At the r2SCAN+rVV10 level, CdSc₂S₄ thiospinel shows an E_f of -1.83 eV per atom.